Formula  Symmetry  Case  Functional  Remark  Result
IGZO  P2/m, #10  substitutional tungsten on the indium site paired with substitutional lithium on the zinc site (W_In–Li_Zn), Ga and Zn ordered in rows, charge +2, on the In site with 6 O at 2.15 to 2.21 Å, atom: Li with 5 O at 1.95 to 2.22 Å, part of the defect  HSE06 ΔSCF on r2SCAN geometries  such values missed their lab check, which had only other elements  core-level Li 1s binding-energy shift (relative to Li on Zn's site at charge -1) 0.96 eV
amorphous SiO2 with 4.1 OH/nm²  -  reaction [C2H3O2]* + HfCpCl3 → Cl* + [C2H3O2]Hf(C5H5)Cl2 (HfCpCl3 = trichloro(cyclopentadienyl)hafnium) at a full inhibitor layer of acetic acid (bound by AcOH + OH* → C2H3O2* + H2O; 3.4 per nm²), less one molecule per cell,, in-plane cell area 1.45 nm², pressure of the gas 10 Pa  transition-state theory on r2SCAN+rVV10  not checked against measurements; an unconfirmed saddle; one patch of a glass that a learned potential made; the slab has a lower form; with estimated vibrations  log10 of the net rate per site in s⁻¹, ignoring competing reactions (150 °C) -2.9; log10 of the net rate per site in s⁻¹, ignoring competing reactions (250 °C) -2.6; log10 of the net rate per site in s⁻¹, ignoring competing reactions (350 °C) -2.3
amorphous HfO2 with 6.7 OH per nm²  -  reaction O-H* + Hf(NMe2)4 → O-Hf(NMe2)3* + HNMe2 (Hf(NMe2)4 = tetrakis(dimethylamido)hafnium) at a full inhibitor layer of 3-hexyne (bound by hexyne + H* → C6H11*; 2.5 per nm²), less one molecule per cell,, 1.19 nm² cell, gas at 10 Pa  transition-state theory on optB88-vdW//r2SCAN+rVV10  not checked against measurements; one patch of a glass that a learned potential made; with estimated vibrations  Arrhenius activation energy of the reaction from the adsorbed state (250 °C) 0.26 eV; log10 of the rate constant of the reaction from the adsorbed state in s⁻¹ (250 °C) 5.6; log10 of the reverse rate constant in s⁻¹ (250 °C) 5.4; log10 of the reaction probability per collision (250 °C) -1.9
O-precovered Ru(0001) (0.25 ML, hcp sites, 2×2)  -  C atom (bonded to 3 H and N; C-N 1.42 Å; one of 2 alike) of intact adsorbed HfCp(NMe2)3, 0.99 nm⁻² coverage  r2SCAN ΔSCF on r2SCAN+rVV10 geometries  not checked against measurements  core-level C 1s binding-energy shift (relative to C bonded to 3 H and N in gaseous HfCp(NMe2)3, after adding the adsorbate-free surface's work function) -0.52 eV; initial-state part of the C 1s shift (relative to C bonded to 3 H and N in gaseous HfCp(NMe2)3, after adding the adsorbate-free surface's work function) 1.99 eV; final-state (screening) part of the C 1s shift (relative to C bonded to 3 H and N in gaseous HfCp(NMe2)3, after adding the adsorbate-free surface's work function) -2.51 eV
the reaction Al(CH3)3(g) → 1/4 Al4C3(s) + 9/4 CH4(g)  -  -  RPBE//rev-vdW-DF2  this method missed its lab check, putting depositions too far uphill  electronic reaction energy -1.28 eV; reaction free energy with each gas at 1 bar (200 °C) -1.62 eV; reaction free energy with each gas at 1 bar (300 °C) -1.69 eV; reaction free energy with each gas at 1 bar (400 °C) -1.75 eV
diamond cubic Si  Fd-3m  interstitial Al, in its lowest form at each charge  DD-r2SCAN  -  relaxation volume (charge +2, Fermi level at the valence band top) 12.1 Å³; relaxation volume (charge +2, Fermi level at the conduction band bottom) 6.6 Å³; slope of the formation energy with tensile biaxial strain in the (001) plane (charge +2, Fermi level at the valence band top) -94 meV/%; slope of the formation energy with tensile strain under uniaxial stress along [110] (charge +2, Fermi level at the valence band top) -44 meV/%